First-principles data

At the HISS level, VCu2 in No. 71 shows an average DOS within approximately ±0.2 eV of the Fermi level of 0.293 states/eV per atom and a ⟨v_F⟩ of 5.397 10⁵ m/s. At the DFT (PBEsol) level, Ag5Cu3 in No. 123 shows an average DOS within approximately ±0.2 eV of the Fermi level of 0.279 states/eV per atom, a shear modulus (VRH average) of 34.54 GPa, a VRH Young's modulus of 95.35 GPa, a second-order elastic constant C11 of 180.6 GPa, a second-order elastic constant C12 of 97.01 GPa and a second-order elastic constant C13 of 124.1 GPa. At the PBEsol+SOC level, MoSTe in No. 12 (using the HfSTe cell parameters) shows an average DOS within approximately ±0.2 eV of the Fermi level of 0.941 states/eV per atom and a maximum atom-resolved spin moment of 0.004 μB. At the LDA (VWN) level, Ca4AuGa in P4/mmm shows an average DOS within approximately ±0.2 eV of the Fermi level of 0.747 states/eV per atom. According to DFT (PBEsol), MgTiAuZn in No. 216 (using the MgZrAuZn cell parameters) has an average DOS within approximately ±0.2 eV of the Fermi level of 0.583 states/eV per atom and a ⟨v_F⟩ of 3.692 10⁵ m/s. According to optB88-vdW, Nb2Ru in No. 164 (pressure: 8 GPa) has an average DOS within approximately ±0.2 eV of the Fermi level of 0.514 states/eV per atom. At the DFT (PBEsol) level, InGa3P2Sb2 in P3m1 (+3% biaxial strain in the (0001) plane) shows an average DOS within approximately ±0.2 eV of the Fermi level of 0.056 states/eV per atom, a strain-induced change in total energy of 18.30 meV atom⁻¹ and a mean in-plane normal stress in the tension-positive convention of 3.619 GPa. At the r2SCAN+SOC level, VW2 in I4/mmm shows an average DOS within approximately ±0.2 eV of the Fermi level of 0.452 states/eV per atom and a ⟨v_F⟩ of 6.485 10⁵ m/s. According to DFT-LDA, SrMg2Y in No. 225 has an average DOS within approximately ±0.2 eV of the Fermi level of 1.106 states/eV per atom, a ⟨v_F⟩ of 2.908 10⁵ m/s, a shear modulus (VRH average) of 16.80 GPa, a VRH Young's modulus of 43.04 GPa, a second-order elastic constant C11 of 42.11 GPa and a second-order elastic constant C12 of 28.10 GPa. At the WC level, BaZn4GeSi2 in No. 123 shows an average DOS within approximately ±0.2 eV of the Fermi level of 0.217 states/eV per atom. According to OFR2, TiRh2Al in No. 139 has an average DOS within approximately ±0.2 eV of the Fermi level of 0.328 states/eV per atom and a ⟨v_F⟩ of 5.352 10⁵ m/s. According to r2SCAN meta-GGA, Ru2CuAl3 in No. 65 (using the Ru2AuAl3 cell parameters) has an average DOS within approximately ±0.2 eV of the Fermi level of 0.321 states/eV per atom. According to DFT (PBEsol), CuAuAgIn in No. 131 has an average DOS within approximately ±0.2 eV of the Fermi level of 0.291 states/eV per atom. According to HSE06 hybrid DFT, Ti2RhPtSi2 in No. 187 (using the Ti2RhPtGa2 cell parameters) has an average DOS within approximately ±0.2 eV of the Fermi level of 0.441 states/eV per atom. At the DFT-LDA level, delafossite PtCoO2 shows an average DOS within approximately ±0.2 eV of the Fermi level of 0.160 states/eV per atom and a ⟨v_F⟩ of 6.627 10⁵ m/s. At the r2SCAN+rVV10 level, Co2RuSi2 in No. 139 shows an average DOS within approximately ±0.2 eV of the Fermi level of 1.141 states/eV per atom.